Simulation summary

compound & system & method & remark & result \\
\hline
Si(001)(2×1)-Cl & band of the Si-Cl stretch of Cl bonded to Si (mixed with the Si-Si stretch of Si bonded to three Cl and Si; one mode per cell) at the reacting site after the step SiCl2(g) + Cl* → SiCl3* (at a surface Si atom), cell area 2.4 nm² & rev-vdW-DF2 & the product may have lower forms & harmonic frequency 516 cm⁻¹ \\
hydroxylated (101) face of α-cristobalite SiO$_{2}$ with 4.9 OH nm⁻² present as single silanols & band of the bend of OH bonded to Si (mixed with the motion of the slab's own bonds; the 2nd highest in wavenumber of 3 such; one mode per cell) at the reacting site before the step Hf-O-H* + HfCl4 → Hf-O-HfCl3* + HCl (earlier: HfCl4 binds at O-H and loses Cl as HCl, then H2O replaces the grafted group's Cl with OH, releasing HCl (three times)), cell area 1.6 nm² & r2SCAN+rVV10 & such values missed their lab check in r2SCAN+rVV10 & harmonic frequency 986 cm⁻¹ \\
β-Si$_{3}$N$_{4}$(0001) functionalized with NH$_{2}$ at 6.0/nm² and NH at 6.0/nm² & band of the umbrella of CH3 bonded to Si (2 modes per cell) at the reacting site after the step N-H* + SiMe3(NMe2) → N-SiMe2(NMe2)* + CH4, cell area 1.5 nm² & r2SCAN+rVV10 & such values missed their lab check in r2SCAN+rVV10; the product may have lower forms & harmonic vibrational frequency (intensity-weighted average) 1261 cm⁻¹; harmonic wavenumber after deuteration (H → D) 1000 cm⁻¹ \\